Simulation summary

Q: What does r2SCAN give for interstitial C at the coincidence interface of tetragonal MoSi$_2$(110) with N-terminated TiN(111) (0.71 nm² of interface per solute atom, surface cell ratio 4:9, relative rotation 0.1°, residual TiN strain 0.9% / 0.6%) (remark: this method missed its lab check; an idealized interface, with no sites tried inside the TiN; the fracture surfaces are metastable)?
A: The Rice-Wang embrittlement energy per solute atom, signed negative for embrittlers and positive for cohesion enhancers, solute ending up on the TiN fracture surface is 0.21 eV and the ΔW$_{sep}$ (solute on the TiN fracture surface) is 0.05 J/m².

Q: What does PBEsol give for interstitial H at the Σ11 (113)[1-10] symmetric tilt grain boundary in fluorite NiSi2 (one solute atom per 0.72 nm²) (remark: not checked against measurements)?
A: The ΔW$_{sep}$ per solute atom (Rice-Wang), as-cleaved solute site, negative for embrittlement is -0.27 eV.

Task: estimate the RPBE result for B at the Σ3 (111)[1-10] symmetric tilt grain boundary in bcc Mo (one solute atom per 0.69 nm²) (remark: only its sign in r2SCAN was checked against measurements).
Answer: ΔW$_{sep}$ per solute atom (Rice-Wang), as-cleaved solute site, negative for embrittlement 0.92 eV

Task: estimate the r2SCAN result for Th at the Ir(111)/TaN(0001) coincidence interface with N-terminated WC-type TaN (1.02 nm² of interface per solute atom, surface cell ratio 16:13, relative rotation 13.9°, residual TaN strain 2.7% / 2.7%) (remark: this method missed its lab check; an idealized interface, with no sites tried inside the TaN; the fracture surfaces are metastable).
Answer: Rice-Wang change in work of separation per solute atom, solute on the Ir fracture surface (negative if embrittling) -0.35 eV and change in the Griffith work of interfacial separation due to the solute (solute on the Ir fracture surface) -0.05 J/m²

Task: estimate the RPBE result for Mg substituting for Ni at the Σ5 (310)[001] symmetric tilt grain boundary in NiAl with the CsCl structure (area per solute atom of 0.78 nm²) (remark: not checked against measurements).
Answer: free-surface minus interface segregation energy per solute atom (Rice-Wang, negative = embrittling), with the most stable site on either fracture surface -1.39 eV

Q: What does RPBE give for the C atom at the [1-210]-axis symmetric tilt grain boundary on the (10-11) plane of hcp Ru (area per solute atom of 0.66 nm²) (remark: only its sign in r2SCAN was checked against measurements)?
A: The free-surface minus interface segregation energy per solute atom (Rice-Wang, negative = embrittling), with the most stable site on either fracture surface is -1.67 eV.

Q: What does PBEsol give for Co at the Σ5 symmetric tilt grain boundary on the (310) plane with [001] tilt axis in fcc Ir (area per solute atom of 0.94 nm²) (remark: only its sign in r2SCAN was checked against measurements)?
A: The free-surface minus interface segregation energy per solute atom (Rice-Wang, negative = embrittling), with the most stable site on either fracture surface is -0.37 eV.

Task: estimate the RPBE result for H at the coincidence interface of Rh(111) with Ta-terminated WC-type TaN(0001) (one solute atom per 1.00 nm², matched at 16:13 surface cells, rotated by 13.9°, TaN strained by 1.5% and 1.5%) (remark: the same calculation in r2SCAN missed its lab check; an idealized interface, with no sites tried inside the TaN; the conductor would break within itself first).
Answer: Rice-Wang change in work of separation per solute atom, solute on the Rh fracture surface (negative if embrittling) -0.36 eV